DFT results

Within r²SCAN, Ni6Al3Si (P21/m) is found to have a ρλ along the worst axis of 14.6 ×10⁻¹⁶ Ω m².